{"formula": "amorphous In-Ga oxide (In:Ga = 1:1)", "case": "Ga atom (bonded to 5 O; 3.22 Å from the defect) at an O vacancy holding two H (charge 0; as two H on metals; the missing O was bonded to 1 In and 2 Ga; nearest metals Ga at 1.9 Å, Ga at 2.0 Å, In at 2.2 Å, In at 3.2 Å and Ga at 3.2 Å)", "xc": "r²SCAN", "remark": "such values missed their lab check; a learned potential made the glass; the sign means little, as η is near 1", "⁷¹Ga C_Q [MHz]": -19.0, "EFG tensor asymmetry": 0.99}